Simulation summary

crystal, space group, case, method, remark, result
SiO2 (silica), "P3121, no. 152", "α-quartz structure, in compression along [0001], other stresses relaxed", r2SCAN, -, stiffness of the softest long-wavelength acoustic wave (at 12% compressive strain) 1.1 GPa
ZrO2 (zirconia), "Pca21, no. 29", "polar orthorhombic structure, axes b < c < a, in tension along [100], other stresses relaxed", r2SCAN, -, stiffness of the softest long-wavelength acoustic wave (at 4.4% tensile strain) 41.0 GPa
Co, Fm-3m, "in shear on (111) along [-1-12], other stresses relaxed", PBEsol, past the first instability in PBEsol, stiffness of the softest long-wavelength acoustic wave (at 17.5% shear strain) -3.5 GPa; stiffness of the softest long-wavelength acoustic wave (at 21% shear strain) -18.8 GPa
GaSb (gallium antimonide), "F-43m, no. 216", "in tension along [111], other stresses relaxed", r2SCAN, past the first instability in r2SCAN, stiffness of the softest long-wavelength acoustic wave (at 15% tensile strain) 0.7 GPa
Cu3Sn, Pmmn, "D0a structure, axes b < c < a, in shear on (001) along [010], other stresses relaxed", r2SCAN, -, stiffness of the softest long-wavelength acoustic wave (at 12.2% shear strain) 2.4 GPa